Simulation summary

Q: What does PBEsol give for Ga substituting for Si (site 3 of 3) in BaSi2 (Pnma) (1 in 16)?
A: The lattice parameter a is 8.851 Å, the lattice constant b is 6.687 Å, the c-axis length is 11.34 Å, the doped-site bond distance d_avg, averaged over the 3 nearest neighbours is 2.625 Å and the atomic volume change ΔΩ/Ω_0 is -0.215 %.

Q: What does PBE+D3(BJ) give for arsenic at a substitutional site (As_Se) in t-Se (substituted fraction x = 1/27)?
A: The lattice parameter a is 4.069 Å, the c-axis length is 5.082 Å, the doped-site bond distance d_avg, averaged over the 2 nearest neighbours is 2.469 Å and the atomic volume change ΔΩ/Ω_0 is -2.457 %.